PdSn [Pnma], (010) surface, 7.9 Å film; DFT-PBEsol; density of electronic states g(E) within roughly 0.2 eV on either side of the Fermi level: 0.424 states/eV per atom
trigonal PtSeTe [P3m1], two-dimensional structure, 2 layers; DFT (r2SCAN); density of electronic states g(E) within roughly 0.2 eV on either side of the Fermi level: 0.209 states/eV per atom
ZrVP [Pnma], (100) surface, 9.8 Å film; DFT-PBEsol; density of electronic states g(E) within roughly 0.2 eV on either side of the Fermi level: 0.697 states/eV per atom
PdNi3 [Pmmm], (110) surface, 8.3 Å film; DFT-PBEsol; density of electronic states g(E) within roughly 0.2 eV on either side of the Fermi level: 1.743 states/eV per atom; spin polarization near the Fermi level: -80.39 %; maximum local spin moment: 0.747 μ_B